With scalar-relativistic CCSD(T), we obtain for an isolated pair of neutral N and V atoms (lowest electronic state found, relative to the separate atoms) (remark: not checked against measurements) an interaction energy (1.4 Å apart) of -3.859 eV.
Calculations on an isolated pair of neutral Kr and Sr atoms (lowest electronic state found, relative to the separate atoms) with scalar-relativistic MP2 (remark: not checked against measurements) yield an interaction energy (0.7 Å apart) of 688.7 eV, an interaction energy (0.8 Å apart) of 435.2 eV, an interaction energy (0.9 Å apart) of 290.0 eV, an interaction energy (1 Å apart) of 198.8 eV, an interaction energy (1.3 Å apart) of 70.88 eV and an interaction energy (1.4 Å apart) of 50.54 eV.
Calculations on an isolated system of one neutral oxygen atom and one neutral lead atom (lowest-energy electronic solution found, vs. two non-interacting atoms) with scalar-relativistic CCSD(T) (remark: not checked against measurements) yield an interaction energy (0.8 Å apart) of 205.6 eV.
Calculations on an isolated system of one neutral silver atom and one neutral rhenium atom (lowest-energy electronic solution found, vs. two non-interacting atoms) with scalar-relativistic LDA (remark: not checked against measurements) yield an interaction energy (0.4 Å apart) of 7869.3 eV, an interaction energy (0.45 Å apart) of 5434.0 eV, an interaction energy (0.5 Å apart) of 3849.0 eV, an interaction energy (0.6 Å apart) of 2083.5 eV, an interaction energy (0.7 Å apart) of 1190.8 eV and an interaction energy (0.8 Å apart) of 692.9 eV.
Calculations on an isolated pair of neutral Sr and Cs atoms (lowest electronic state found, relative to the separate atoms) with scalar-relativistic CCSD(T) (remark: not checked against measurements) yield an interaction energy (2.8 Å apart) of 2.145 eV, an interaction energy (3 Å apart) of 1.569 eV, an interaction energy (3.25 Å apart) of 1.042 eV, an interaction energy (3.5 Å apart) of 0.612 eV, an interaction energy (3.75 Å apart) of 0.313 eV and an interaction energy (4 Å apart) of 0.119 eV.
Calculations on an isolated system of one neutral nickel atom and one neutral rhenium atom (lowest-energy electronic solution found, vs. two non-interacting atoms) with scalar-relativistic PBE0 (remark: not checked against measurements) yield an interaction energy (0.8 Å apart) of 404.6 eV and an interaction energy (0.9 Å apart) of 234.4 eV.
With scalar-relativistic MP2, we obtain for an isolated system of one neutral phosphorus atom and one neutral krypton atom (lowest-energy electronic solution found, vs. two non-interacting atoms) (remark: not checked against measurements) an interaction energy (1.8 Å apart) of 5.722 eV, an interaction energy (2 Å apart) of 3.374 eV, an interaction energy (2.2 Å apart) of 2.409 eV, an interaction energy (2.4 Å apart) of 1.718 eV, an interaction energy (2.6 Å apart) of 0.962 eV and an interaction energy (2.8 Å apart) of 0.522 eV.
Calculations on an isolated system of one neutral cesium atom and one neutral tantalum atom (lowest-energy electronic solution found, vs. two non-interacting atoms) with scalar-relativistic MP2 (remark: not checked against measurements; lacks spin-orbit coupling, which matters here; less sure, as one determinant describes the pair poorly) yield an interaction energy (2 Å apart) of 5.939 eV and an interaction energy (2.2 Å apart) of 2.462 eV.
Calculations on an isolated system of one neutral boron atom and one neutral silicon atom (lowest-energy electronic solution found, vs. two non-interacting atoms) with scalar-relativistic PBE0 (remark: not checked against measurements) yield an interaction energy (0.7 Å apart) of 78.25 eV, an interaction energy (0.8 Å apart) of 51.15 eV, an interaction energy (0.9 Å apart) of 34.32 eV, an interaction energy (1 Å apart) of 22.82 eV, an interaction energy (1.1 Å apart) of 14.58 eV and an interaction energy (1.2 Å apart) of 8.722 eV.
Calculations on an isolated system of one neutral silver atom and one neutral iodine atom (lowest-energy electronic solution found, vs. two non-interacting atoms) with scalar-relativistic CCSD(T) (remark: not checked against measurements) yield an interaction energy (1.6 Å apart) of 18.01 eV, an interaction energy (1.8 Å apart) of 5.878 eV, an interaction energy (2 Å apart) of 0.538 eV, an interaction energy (2.2 Å apart) of -1.701 eV and an interaction energy (2.4 Å apart) of -2.485 eV.
Calculations on an isolated system of one neutral tantalum atom and one neutral rhenium atom (lowest-energy electronic solution found, vs. two non-interacting atoms) with scalar-relativistic ωB97M-V (remark: not checked against measurements) yield an interaction energy (1 Å apart) of 264.0 eV.
With scalar-relativistic ωB97M-V, we obtain for an isolated system of one neutral iridium atom and one neutral lead atom (lowest-energy electronic solution found, vs. two non-interacting atoms) (remark: not checked against measurements) an interaction energy (1 Å apart) of 374.7 eV and an interaction energy (1.1 Å apart) of 240.0 eV.
With scalar-relativistic r2SCAN, we obtain for an isolated system of one neutral strontium atom and one neutral bismuth atom (lowest-energy electronic solution found, vs. two non-interacting atoms) (remark: not checked against measurements) an interaction energy (0.35 Å apart) of 10674.1 eV, an interaction energy (0.4 Å apart) of 7368.2 eV, an interaction energy (0.45 Å apart) of 5172.9 eV, an interaction energy (0.5 Å apart) of 3704.9 eV, an interaction energy (0.6 Å apart) of 2046.8 eV and an interaction energy (0.7 Å apart) of 1211.9 eV.
With scalar-relativistic r2SCAN, we obtain for an isolated system of one neutral vanadium atom and one neutral antimony atom (lowest-energy electronic solution found, vs. two non-interacting atoms) (remark: not checked against measurements; r2SCAN's free V atom has a configuration that isn't the lowest in CCSD(T)) an interaction energy (1 Å apart) of 166.3 eV, an interaction energy (1.1 Å apart) of 111.4 eV, an interaction energy (1.2 Å apart) of 73.11 eV, an interaction energy (1.3 Å apart) of 47.81 eV, an interaction energy (1.4 Å apart) of 31.13 eV and an interaction energy (1.5 Å apart) of 19.99 eV.
Calculations on an isolated system of one neutral oxygen atom and one neutral mercury atom (lowest-energy electronic solution found, vs. two non-interacting atoms) with scalar-relativistic Hartree-Fock (remark: not checked against measurements) yield an interaction energy (0.2 Å apart) of 10008.1 eV, an interaction energy (0.25 Å apart) of 6210.4 eV, an interaction energy (0.3 Å apart) of 4016.2 eV, an interaction energy (0.35 Å apart) of 2695.4 eV, an interaction energy (0.4 Å apart) of 1882.1 eV and an interaction energy (0.45 Å apart) of 1354.1 eV.
With scalar-relativistic r2SCAN, we obtain for an isolated system of one neutral argon atom and one neutral zirconium atom (lowest-energy electronic solution found, vs. two non-interacting atoms) (remark: not checked against measurements; r2SCAN's free Zr atom has a configuration that isn't the lowest in CCSD(T)) an interaction energy (2.8 Å apart) of 0.066 eV and an interaction energy (3 Å apart) of 0.009 eV.
With scalar-relativistic MP2, we obtain for an isolated system of one neutral zinc atom and one neutral zirconium atom (lowest-energy electronic solution found, vs. two non-interacting atoms) (remark: not checked against measurements) an interaction energy (1.5 Å apart) of 16.13 eV, an interaction energy (1.6 Å apart) of 11.11 eV, an interaction energy (2.2 Å apart) of 0.903 eV, an interaction energy (2.4 Å apart) of 0.238 eV and an interaction energy (2.6 Å apart) of -0.008 eV.
With scalar-relativistic Hartree-Fock, we obtain for an isolated system of one neutral magnesium atom and one neutral lutetium atom (lowest-energy electronic solution found, vs. two non-interacting atoms) (remark: not checked against measurements) an interaction energy (1.2 Å apart) of 50.93 eV, an interaction energy (1.3 Å apart) of 35.44 eV, an interaction energy (1.4 Å apart) of 24.86 eV, an interaction energy (1.5 Å apart) of 17.82 eV, an interaction energy (1.6 Å apart) of 13.03 eV and an interaction energy (1.8 Å apart) of 7.321 eV.
Calculations on an isolated system of one neutral sulfur atom and one neutral tin atom (lowest-energy electronic solution found, vs. two non-interacting atoms) with scalar-relativistic Hartree-Fock (remark: not checked against measurements) yield an interaction energy (1.2 Å apart) of 57.52 eV, an interaction energy (1.3 Å apart) of 38.27 eV, an interaction energy (1.4 Å apart) of 24.69 eV, an interaction energy (1.5 Å apart) of 15.09 eV, an interaction energy (1.6 Å apart) of 8.414 eV and an interaction energy (1.8 Å apart) of 0.920 eV.
With scalar-relativistic MP2, we obtain for an isolated system of one neutral tungsten atom and one neutral bismuth atom (lowest-energy electronic solution found, vs. two non-interacting atoms) (remark: not checked against measurements; lacks spin-orbit coupling, which matters here) an interaction energy (2.2 Å apart) of -0.618 eV and an interaction energy (2.4 Å apart) of -1.723 eV.
With scalar-relativistic MP2, we obtain for an isolated pair of neutral F and I atoms (lowest electronic state found, relative to the separate atoms) (remark: not checked against measurements) an interaction energy (0.5 Å apart) of 937.0 eV, an interaction energy (0.6 Å apart) of 533.7 eV, an interaction energy (0.7 Å apart) of 325.0 eV, an interaction energy (0.8 Å apart) of 203.8 eV, an interaction energy (0.9 Å apart) of 125.5 eV and an interaction energy (1 Å apart) of 74.78 eV.
With scalar-relativistic MP2, we obtain for an isolated system of one neutral magnesium atom and one neutral rubidium atom (lowest-energy electronic solution found, vs. two non-interacting atoms) (remark: not checked against measurements) an interaction energy (3.5 Å apart) of 0.117 eV.
Calculations on an isolated system of one neutral sodium atom and one neutral cobalt atom (lowest-energy electronic solution found, vs. two non-interacting atoms) with scalar-relativistic CCSD(T) (remark: not checked against measurements) yield an interaction energy (1.1 Å apart) of 30.13 eV, an interaction energy (1.2 Å apart) of 19.08 eV, an interaction energy (1.3 Å apart) of 12.43 eV, an interaction energy (1.4 Å apart) of 7.960 eV, an interaction energy (1.5 Å apart) of 5.148 eV and an interaction energy (1.6 Å apart) of 3.314 eV.
With scalar-relativistic CCSD(T), we obtain for an isolated system of one neutral copper atom and one neutral silver atom (lowest-energy electronic solution found, vs. two non-interacting atoms) (remark: not checked against measurements) an interaction energy (0.9 Å apart) of 229.3 eV, an interaction energy (1 Å apart) of 145.7 eV, an interaction energy (1.1 Å apart) of 92.98 eV, an interaction energy (1.2 Å apart) of 59.09 eV, an interaction energy (1.3 Å apart) of 37.00 eV and an interaction energy (1.4 Å apart) of 22.79 eV.